Calculated properties

Within hybrid DFT (HSE06), yttrium replacing lanthanum in La₃IrIn₃Sn₂ [#189] (Y doping level: 11.1%) is found to have a DOS within ~0.4 eV of EF of 0.257 states/eV per atom.
Within DFT (PBEsol), the (100) surface of Ni₆SnSe₂ [#107] (d_slab = 7.3 Å) is found to have a surface energy per unit area of 1.39 J/m2.
HgGa₂Po₄ [#121] was studied in HISS+SOC (remark: doubtful: the gap is so narrow that the bands may be crossed or inverted), where its calculated band-gap energy equals 0.12 eV.
A neutral missing tin atom in PbSnSSe [#11] (32-atom host supercell, chemical potentials taken from the elemental phases) was studied in DFT (LDA) (remark: doubtful: it includes the strain energy of another functional's geometry), where its formation enthalpy equals 1.69 eV.
Lu substituting for Au in TiAu2 [I4/mmm] (1 in 18) was studied in optB88-vdW (remark: doubtful: it includes the strain energy of another functional's geometry), where its energy of substitution equals 0.86 eV.
The (100) surface of CsNaPtAs2 [Cmcm] (13.6 Å film) was studied in hybrid DFT (HSE06), where its calculated lowest direct bandgap equals 1.206 eV.
FrScSe₂ [#194] was studied in DFT (PBEsol), where its calculated lowest direct bandgap equals 1.638 eV.
InSiO₃ [#162] was studied in DD-r2SCANH, where its photon energy at which the absorption coefficient reaches 10 μm⁻¹ equals 5.686 eV, its optical reflectivity at a wavelength of 589 nm equals 7.331 %, its refractive index at 589 nm equals 1.743, its k at 589 nm equals 0.000, its refractive index at 193 nm equals 1.879 and its k at 193 nm equals 0.246.
Tantalum replacing titanium (site 2 of 2) in Ti₃VC₃ [#63] (substitution level 1/12) was studied in vdW-DF-cx, where its DOS within ~0.4 eV of EF equals 0.446 states/eV per atom.
Within DFT (PBEsol), CoBiAsO₅ [#2] is found to have a maximum spin magnetic moment on a single atom of 2.507 μB.
The (10-10) surface of NbMoCo₄ [#164] (d_slab = 4.0 Å) was studied in LDA+SOC (remark: doubtful), where its maximum spin magnetic moment on a single atom equals 0.734 μB.
A (0001) thin film of Mg₄PdAu₂ (thickness ≈ 15 Å, indices referred to the ordered cell, Ag substituted for the outermost Mg) was studied in rMS-RPBEl, where its electron work function equals 3.75 eV.